Computed values

| compound | system | functional | remark | result |
|---|---|---|---|---|
| NH3-mediated oxidation of the Ge-H linkage of cluster GeH2(SiH3)-H (SiGe model) by H2O2 in H2O | concerted oxidation pathway, 3 extra explicit waters, 1 mol L⁻¹ pre-associated etchant | LC-ωPBE-D3(BJ)/SMD//B3LYP-D4 | this method missed its lab check; B3LYP-D4 and ωB97M-V disagree, so the saddle may be misplaced; ωB97M-V's barriers for Ge and SiGe are far above those from measured etch rates | activation free energy at 25 °C (largest rise from the reactants or any earlier minimum) 181.5 kJ mol⁻¹; log10 of the reaction rate per bond in 1/s from the Eyring equation at 25 °C with the preassociated etchant complex at 1 M -19.0 |
| bond-breaking step RuOF4* → RuOF3* + fluorine adatom on ruthenium (0001) with a preadsorbed C2H5 density of 4.9 nm⁻² | A = 1.02 nm² | harmonic transition-state theory on RPBE//rev-vdW-DF2 | the layer has a lower arrangement that the search missed; the layer rearranges into a higher form than its reference, and a lower one may exist; the search may have missed a lower arrangement of the layer; the barrier may be far too high, as the top wasn't joined to the reactant; no saddle, as the path falls straight to the products; may be too fast, as any rise to the separated fragments isn't counted | log10 k_fwd (s⁻¹) at 200 °C 10.9; log10 k_fwd (s⁻¹) at 300 °C 11.3; log10 k_fwd (s⁻¹) at 400 °C 11.5 |
| hydroxylated α-cristobalite SiO2(101) (single silanols, 4.9 OH/nm²) | band of the antisymmetric Si-O stretch of O bonded to two Si (one mode per cell) at the reacting site before the step O-SiMe3* + SiH2(NEt2)2 → O-SiH2(NEt2)* + SiMe3(NEt2) (earlier: SiMe3(NMe2) binds at O-H and loses NMe2 as HNMe2), simulation cell of 1.6 nm² | r²SCAN+rVV10 | not checked against measurements | infrared band strength per cell for out-of-plane polarisation 310 km/mol |
| m-HfO2 | N_{O}-Ta_{Hf} associate, charge 0, on the O site with 4 Hf at 2.14 to 2.25 Å, atom: N with 1 Ta at 1.97 Å, 3 Hf at 2.17 to 2.25 Å and 1 O at 2.56 Å, part of the defect | r²SCAN ΔSCF | such values missed their lab check | N 1s binding energy minus that of nitrogen substituting for oxygen in charge state -1 0.64 eV; initial-state contribution to the N 1s core-level shift relative to substitutional N on the O site in charge state -1 0.72 eV; final-state contribution to the N 1s core-level shift relative to N on the O site in charge state -1 -0.08 eV |
| bare Ir(111) surface | band of the antisymmetric Ru-O stretch of O bonded to Ir and Ru (one mode per cell) at the reacting site after the step RuO4 → RuO3* + O*, simulation cell of 1.0 nm² | PBEsol | not checked against measurements; the product may have lower forms | infrared band strength per cell for out-of-plane polarisation 0.0 km/mol |
| the aqueous cleavage of the Si-Si bond of Si(OH)2-Si on an edge of a ten-atom cage cut from silicon and capped with H, as on a (100) face (a cluster model of silicon) by NH2O⁻ | 3 further explicit waters, etchant at 1 mol/L, associative path | r²SCAN-D4/SMD//B3LYP-D4 | this method missed its lab check | G_rel of the reactant complex (RC) at 25 °C, with the infinitely separated reactants set to zero -37.9 kJ mol⁻¹; free energy of the Si–O bond-forming transition state TS1 relative to the isolated reactants at 25 °C 5.8 kJ mol⁻¹; free energy of intermediate 1 (adduct) at 25 °C with respect to the separated reactants -10.4 kJ mol⁻¹; G_rel of intermediate 2 after bond scission and attachment of a new group to the center (25 °C, reference: separated reactants) -38.7 kJ mol⁻¹; Gibbs energy ΔG of transition state 3 (hydrogen transfer step) with respect to infinitely separated reactants at 25 °C -26.8 kJ mol⁻¹; Gibbs free energy change from the separated reactants to the product complex at 25 °C -95.8 kJ mol⁻¹ |
| ordinary Si-O bond near the o-phase Hf0.5Zr0.5O2(100)/a-SiO2 interface | 0.6 Å into the amorphous SiO2 from interface 1, total charge 0, reaction: Si-O + HCl → Si-Cl + H-O | HSE06 | one path at one site in one model; not checked against measurements | E_a (forward) 3.04 eV; E_a,rev 2.05 eV; total-energy change from initial to final state 0.99 eV |
| Si | Au_{Si}-Sb_{Si} associate, minimum-energy configuration at every charge state | HSE06 | the spin is unsure | Ω_rel at q = 0 14.1 Å3; (dE_f/dε_∥)_min over orientations, (001) biaxial strain, tension positive, q = 0 -232 meV/%; upper bound over defect orientations of the formation energy change per unit tensile biaxial strain in the (001) plane, defect charge 0 -47 meV/%; lowest slope of formation energy vs. tensile strain among defect orientations, uniaxial stress along [110], charge 0 -128 meV/%; strain derivative of the defect formation energy for uniaxial stress along [110] (tensile strain positive), charge state 0, maximum over defect orientations 19 meV/% |